TaMoCN (P3m1, No. 156)
functional: PBE
lattice constant a: 2.933 Å
length of lattice vector c: 5.784 Å
crystallographic density Dx: 11.67 g/cm^3
mean nearest-neighbor separation: 2.199 Å
minimum nearest-neighbour distance: 2.182 Å